{"formula": "β-phase Si3N4 (0001) surface functionalized with chlorine at 6.0 atoms/nm² and NH at 6.0 groups/nm²", "case": "etch step (*N)2(*NH)SiCl + HF(g) + H2O(g) → (*N)2SiClF + *NH2 + H2O(g) (HF breaking the Si-N back bond (to *NH), with H2O as the proton's relay), in-plane cell area of 1.50 nm²", "xc": "transition-state theory on r2SCAN+rVV10", "remark": "this method missed its lab check on barriers; a lower path may exist; the path runs on past a lower adduct", "log10 of the rate constant of crossing the barrier in s⁻¹ (from the adsorbed state, 25 °C)": -26.3, "log10 of the rate constant of crossing the barrier in s⁻¹ (from the adsorbed state, 250 °C)": -11.2, "log10 of the rate constant of crossing the barrier in s⁻¹ (from the adsorbed state, 600 °C)": -3.3}
{"formula": "(101) surface of α-cristobalite SiO2 with 4.9 Q³ silanols per nm²", "case": "reaction O-WCl5* + NH3 → O-WCl4(NH2)* + HCl (co-reactant's ligand exchange; following O-H* + WCl6 → O-WCl5* + HCl; the grafted W is bonded to one O of the surface), simulation cell of area 1.63 nm²", "xc": "transition-state theory on r2SCAN+rVV10", "remark": "this method missed its lab check on barriers", "log10 of the rate constant of crossing the barrier in s⁻¹ (from the adsorbed state, 300 °C)": 2.6, "log10 of the rate constant of crossing the barrier in s⁻¹ (from the adsorbed state, 400 °C)": 4.1}